[MGGAC] Al1 Y1, (001)-oriented slab, ca. 11 Å thick: DOS near EF (about ±0.2 eV) = 0.691 states/eV per atom
[MS1] K4Re2OCl10 in Fmmm, W substituting for Re, 1 in 4 (remark: not the ground state; doubtful: it includes the strain energy of another functional's geometry): energy of substitution = -1.40 eV
[HSE06] Au1 Pd1 Sc2 in P4/mmm: DOS near EF (about ±0.4 eV) = 0.527 states/eV per atom
[r2SCAN] As1 Mn1 Ru2 in Fm-3m: net magnetization = 1.00 μB/atom